Calculated properties

| formula | space group | system | functional | mean atomic volume [Å3/atom] |
|---|---|---|---|---|
| NiPtPd$_8$Bi$_2$ | C2/m, no. 12 | under an applied pressure of 4.5 GPa | DFT (PBEsol) | 15.3 |